hydroxylated m-HfO2(-111) with terminal and bridging OH coverages of 2.3 and 2.3 nm⁻², C atom (bonded to 3 C and Hf; one of 2 alike) of intact adsorbed Hf(MeCp)2Me(OMe), 0.76 nm⁻² coverage by PBEsol ΔSCF on r²SCAN+rVV10 geometries (remark: its lab check passed, but had no case like this) => core-level C 1s binding energy (from the vacuum level of the adsorbate-free surface, calibrated to one measured line) 289.77 eV
clean Ru(0001) surface, tetrakis(ethylmethylamido)hafnium adsorbed on a full inhibitor layer of butylphosphonic acid (bound by BuPO3H2 → PC4H10O3* + ½ H2; 5.7 per nm²), less one molecule per cell,, 1.57 nm² supercell, gas pressure 10 Pa by transition-state theory on r²SCAN+rVV10 (remark: not checked against measurements; the reference layer relaxed to a lower form; with estimated vibrations) => log10 of the equilibrium fractional coverage by the intact molecule, ignoring reactions (250 °C) -10.9
isolated system of one neutral krypton atom and one neutral silver atom, lowest-lying state found, unrestricted orbitals by scalar-relativistic r²SCAN (remark: spin-contaminated, so the true ground state's may differ) => net number of unpaired spins (0.4 Å apart) 1
pristine wurtzite ZnO(10-10), etch step CH3F(g) → CH3 (on 1 O) + F (on 2 Zn) (CH3F breaking its C-F bond), A_cell = 1.34 nm² by r²SCAN+rVV10 => change in the cell's outward dipole (with the products adsorbed, from the surface before the step) 0.01 e Å
dissociation of adsorbed AlH3(N(CH3)3) into adsorbed AlH3 and adsorbed N(CH3)3 on Cu(111) by optB88-vdW//rev-vdW-DF2 (remark: this method puts whole depositions too far uphill) => reaction energy (each species adsorbed separately) 0.35 eV
one K atom on a free-standing pristine MoS2 monolayer with the trigonal prismatic 1H structure by r²SCAN+rVV10 (remark: not checked against measurements) => barrier to pass through the sheet from where it lands 10.74 eV
enol of pentane-2,4-dione adsorbed on the clean (111) face of Cu2O, undissociated, 0.81 molecules/nm² by RPBE-D3//r²SCAN+rVV10 => adsorption energy (negative if bound) -1.33 eV
alpha-gallium nitride, Si on the Ga site complexed with the Ga vacancy, charge +1, spin 3/2, about C1 symmetry, nucleus: Ga with 4 N at 1.92 to 1.98 Å, 4.75 Å from the atom with the most spin by r²SCAN on HSE06 geometries (remark: a state with opposed spins is lower; the ground state is unsure; the isotropic part lacks core polarization; in a test radical the isotropic part was over 25% off the all-electron value) => isotropic ⁶⁹Ga hyperfine coupling a -35.7 MHz, axial ⁶⁹Ga hyperfine coupling b (A∥ = a + 2b) 0.34 MHz
isolated system of one neutral calcium atom and one neutral tungsten atom, lowest-lying state found, unrestricted orbitals by scalar-relativistic r²SCAN => net number of unpaired spins (0.7 Å apart) 0.00, net number of unpaired spins (0.8 Å apart) 0.00, net number of unpaired spins (0.9 Å apart) 2, net number of unpaired spins (1 Å apart) 2, net number of unpaired spins (1.1 Å apart) 2, net number of unpaired spins (1.2 Å apart) 2
nitrided SiO2 layer on the basal faces of 4H-SiC, O vacancy (charge 0; 3.0 Å into the amorphous SiO2 from the interface at the Si face (0001) of 4H-SiC; nearest its centre are Si at 1.4 Å, Si at 1.5 Å and O at 1.9 Å) in a stack by PBEsol on HSE06 geometries (remark: atoms' shifts narrowly missed their lab check; one small model of the interface) => initial-state Si 2p binding-energy shift caused by the defect (one atom 1.4 Å from the defect's centre) -0.48 eV, initial-state Si 2p binding-energy shift caused by the defect (one atom 1.5 Å from the defect's centre) -0.53 eV, initial-state O 1s binding-energy shift caused by the defect (one atom 1.9 Å from the defect's centre) 0.10 eV, initial-state O 1s binding-energy shift caused by the defect (one atom 2.2 Å from the defect's centre) 0.02 eV, initial-state O 1s binding-energy shift caused by the defect (one atom 2.5 Å from the defect's centre) 0.24 eV, initial-state O 1s binding-energy shift caused by the defect (one atom 2.6 Å from the defect's centre) -0.12 eV
surface decomposition of CH3CH2CH2* to CH3CHCH2* + H* on the Al termination of RuAl(100) by harmonic transition-state theory on RPBE//rev-vdW-DF2 => log10 of the forward rate constant in s⁻¹ (200 °C) 1.7, log10 of the forward rate constant in s⁻¹ (300 °C) 3.7, log10 of the forward rate constant in s⁻¹ (400 °C) 5.1, log10 of the backward rate constant in s⁻¹ (300 °C, per site at unit coverages) 8.1
GaCl2⁻ + Br dissociation channel of electron attachment to an isolated GaCl2Br molecule by r²SCAN-D4//ωB97X-D3(BJ) (remark: not checked against measurements) => thermochemical threshold energy at 0 K 0.59 eV
elementary step SiClF3* + * → SiClF2* + F* on C54-TiSi2(111) with Si termination by rev-vdW-DF2 (remark: this method missed its lab check; DFT didn't follow the whole path) => activation barrier from the adsorbed reactant 0.78 eV, energy of the transition state relative to the gas-phase reactant 0.53 eV
gaseous IrHF2, name: difluorohydridoiridium by binary-encounter-Bethe (BEB) theory on Hartree-Fock orbitals with an ωB97M-V threshold (remark: not checked against measurements; Hartree-Fock's electronic state may differ from DFT's) => peak total electron-impact ionization cross section 6.97 Å², electron energy at the peak of the ionization cross section 100 eV
2H-MoSe2 (P63/mmc) with Nb on 12.5% of the Mo sites (2.0×10²¹ cm⁻³), bulk layered crystal, periodic array of neutral dopants, at the undoped r2SCAN+rVV10 lattice, no spin-orbit coupling by TASK on r²SCAN+rVV10 geometries (remark: the same calculation in HSE06 missed its lab check; the sampled k-points may miss some valleys) => optical effective mass (undoped host with as many holes in jellium) 1.03 m_e, unscreened plasma energy (undoped host with as many holes in jellium) 1.64 eV
interstitial O at the coincidence interface of tetragonal MoSi2(110) with Si-terminated 3C-SiC(111), one solute atom per 0.71 nm², matched at 4:9 surface cells, rotated by 0.1°, SiC strained by -2% and -2.3% by DFT-r2SCAN (remark: not checked against measurements; an idealized interface, with no sites tried inside the SiC) => segregation energy from an interstitial site in bulk MoSi2 (negative if bound) (most stable site) -4.64 eV